First-principles data

Cd$_{2}$Zn$_{2}$S$_{3}$Te [No. 160] / Stillinger-Weber (force field) (remark: without LO-TO splitting) / top zone-centre optical mode 439 cm-1
RbAu2As [Cmcm] / PET-MAD-S 1.6+D3(BJ) (machine-learned potential) (remark: without LO-TO splitting) / top zone-centre optical mode 276 cm-1